Simulation summary

rutile ZnF2 in P42/mnm, No. 136, +1.5% uniaxial strain along [001]
functional: GGA-PBE
lowest optical phonon frequency at Γ (imaginary shown as negative): 70.15 cm^-1
average high-frequency dielectric constant: 2.547
long-wavelength index of refraction (isotropic average): 1.596
birefringence Δn (n_e − n_o): 0.038
measured: unstrained ZnF2 (rutile, P42/mnm): refractive index 1.497 (single crystal)

rock-salt TiN in Fm-3m, No. 225, +1.5% biaxial strain in the (110) plane
functional: MEAM (force field)
lowest optical phonon frequency at Γ (imaginary shown as negative): 499.3 cm^-1

LaYHf2O7 in Imma
functional: SevenNet-l3i5 (machine-learned potential)
lowest optical phonon frequency at Γ (imaginary shown as negative): -86.97 cm^-1

rhombohedral Sb in R-3m, No. 166
functional: r²SCAN
lowest optical phonon frequency at Γ (imaginary shown as negative): 112.7 cm^-1